Task: estimate the r2SCAN meta-GGA result for Al4Au3Ca2Si2 (No. 65).
Answer: nearest neighbours (Si–Si) 2.40 Å, nearest neighbours (Au–Si) 2.44 Å, nearest neighbours (Au–Al) 2.58 Å and nearest neighbours (Ca–Si) 3.18 Å

Task: estimate the r2SCAN meta-GGA result for Mg2MnN3 (No. 36).
Answer: nearest neighbours (Mn–N) 1.74 Å and nearest neighbours (Mg–N) 2.07 Å

Q: What does r2SCAN meta-GGA give for BaBe2F8Hg (No. 12)?
A: The nearest neighbours (Be–F) is 1.54 Å, the nearest neighbours (Hg–F) is 2.21 Å and the nearest neighbours (Ba–F) is 2.64 Å.

Q: What does r2SCAN meta-GGA give for La4Ni3RuSi4 (No. 115)?
A: The nearest neighbours (Ni–Si) is 2.36 Å, the nearest neighbours (Ru–Si) is 2.40 Å and the nearest neighbours (La–Ni) is 3.01 Å.

Task: estimate the r2SCAN+U result for CoNa2O6Pd2 (No. 12).
Answer: nearest neighbours (Pd–O) 2.01 Å, nearest neighbours (Co–O) 2.05 Å and nearest neighbours (Na–O) 2.37 Å

Q: What does r2SCAN+rVV10 give for TlCd3Cl7 (C2/m)?
A: The nearest neighbours (Cd–Cl) is 2.54 Å and the nearest neighbours (Tl–Cl) is 3.25 Å.

Task: estimate the r2SCAN meta-GGA result for Ag4CaF6 (No. 1).
Answer: nearest neighbours (Ag–F) 2.20 Å and nearest neighbours (Ca–F) 2.26 Å

Task: estimate the r2SCAN meta-GGA result for Mg4NbRh5 (No. 123).
Answer: nearest neighbours (Mg–Rh) 2.64 Å and nearest neighbours (Nb–Rh) 2.67 Å

Q: What does r2SCAN+rVV10 give for Cs2NpPd2Se4 (No. 12)?
A: The nearest neighbours (Pd–Se) is 2.48 Å, the nearest neighbours (Np–Se) is 2.84 Å and the nearest neighbours (Cs–Se) is 3.58 Å.

Task: estimate the r2SCAN meta-GGA result for AgNiSc2 (No. 123).
Answer: nearest neighbours (Sc–Ag) 2.85 Å and nearest neighbours (Sc–Ni) 2.85 Å

Q: What does r2SCAN meta-GGA give for Hf5P6Sc (No. 12)?
A: The nearest neighbours (Hf–P) is 2.61 Å and the nearest neighbours (Sc–P) is 2.62 Å.

Q: What does r2SCAN meta-GGA give for FeIr4TiZn2 (No. 123)?
A: The nearest neighbours (Fe–Ir) is 2.60 Å, the nearest neighbours (Ir–Zn) is 2.60 Å and the nearest neighbours (Ti–Ir) is 2.63 Å.

Q: What does r2SCAN meta-GGA give for Ge4InLa2Rh3 (No. 115)?
A: The nearest neighbours (Rh–Ge) is 2.43 Å, the nearest neighbours (In–Ge) is 2.70 Å and the nearest neighbours (La–Ge) is 3.28 Å.

Task: estimate the r2SCAN+U result for BaCrO6W (No. 5).
Answer: nearest neighbours (Cr–O) 1.87 Å, nearest neighbours (W–O) 1.88 Å and nearest neighbours (Ba–O) 2.71 Å

Q: What does r2SCAN+rVV10 give for Br7Cs2Sn2Tl (No. 139)?
A: The nearest neighbours (Sn–Br) is 2.87 Å, the nearest neighbours (Cs–Br) is 3.54 Å and the nearest neighbours (Tl–Br) is 3.89 Å.

Task: estimate the r2SCAN meta-GGA result for C3NSe4Y8 (No. 166).
Answer: nearest neighbours (Y–C) 2.53 Å, nearest neighbours (Y–N) 2.54 Å and nearest neighbours (Y–Se) 2.89 Å

Task: estimate the r2SCAN meta-GGA result for CScSeZr (No. 187).
Answer: nearest neighbours (Zr–C) 2.32 Å, nearest neighbours (Sc–C) 2.38 Å, nearest neighbours (Sc–Se) 2.73 Å and nearest neighbours (Zr–Se) 2.81 Å

Q: What does r2SCAN+rVV10 give for Br10Cs4Sn3 (No. 139)?
A: The nearest neighbours (Sn–Br) is 2.88 Å and the nearest neighbours (Cs–Br) is 3.55 Å.

Task: estimate the r2SCAN meta-GGA result for AgIrO4 (No. 2).
Answer: nearest neighbours (Ir–O) 1.82 Å and nearest neighbours (Ag–O) 2.10 Å

Q: What does r2SCAN+rVV10 give for SnSe (R3m)?
A: The nearest neighbours (Sn–Se) is 2.90 Å.

Task: estimate the r2SCAN meta-GGA result for AgAuPd3Sr (No. 187).
Answer: nearest neighbours (Pd–Ag) 2.75 Å, nearest neighbours (Pd–Au) 2.75 Å and nearest neighbours (Sr–Ag) 3.18 Å

Q: What does r2SCAN meta-GGA give for Al3Au4CuY2 (No. 115)?
A: The nearest neighbours (Au–Al) is 2.44 Å, the nearest neighbours (Cu–Au) is 2.56 Å and the nearest neighbours (Y–Au) is 3.24 Å.

Task: estimate the r2SCAN meta-GGA result for K4LiO8Rh3 (No. 166).
Answer: nearest neighbours (Rh–O) 2.03 Å, nearest neighbours (Li–O) 2.18 Å and nearest neighbours (K–O) 2.55 Å

Task: estimate the r2SCAN+rVV10 result for Br6K2MgSn (No. 14).
Answer: nearest neighbours (Mg–Br) 2.67 Å, nearest neighbours (Sn–Br) 2.95 Å and nearest neighbours (K–Br) 3.24 Å